Simulation summary

Task: estimate the PBEsol on HSE06 geometries result for a pair made of a fluorine-for-carbon substitution and a scandium-for-silicon substitution in 4H-silicon carbide (4H, charge state -1, S = 1/2, hexagonal Si and quasi-cubic C sites, approximately Cs symmetry).
Answer: spin population summed over all C atoms 0.24 electrons, spin population summed over all F atoms 0.05 electrons, spin population summed over all Sc atoms 0.19 electrons and spin population summed over all Si atoms 0.53 electrons

Q: What does PBEsol on HSE06 geometries give for Na on C's site in C [Fd-3m] (charge 0, spin 3/2, about Td symmetry)?
A: The spin population summed over all C atoms is 2.84 electrons and the spin population summed over all Na atoms is 0.16 electrons.